First-principles data

We ran r²SCAN on Ta6Mo5Ga intermetallic (space group Immm) and found that its interband ε2 (3 eV) is 21 and its interband ε2 (5 eV) is 17.
We ran r²SCAN on ZrTa2Nb intermetallic (space group P4/mmm) and found that its interband ε2 (3 eV) is 15 and its interband ε2 (5 eV) is 21.
We ran r²SCAN on SrAu5 intermetallic (space group F-43m) and found that its interband ε2 (0.5 eV) is 85, its interband ε2 (0.75 eV) is 26, its interband ε2 (1 eV) is 19, its interband ε2 (1.25 eV) is 20, its interband ε2 (1.5 eV) is 29 and its interband ε2 (2 eV) is 17.
We ran r²SCAN on NbCoRhIn (space group F-43m) and found that its interband ε2 (0.5 eV) is 0.12, its interband ε2 (0.75 eV) is 3.6, its interband ε2 (1 eV) is 21, its interband ε2 (1.25 eV) is 26, its interband ε2 (1.5 eV) is 25 and its interband ε2 (2 eV) is 33.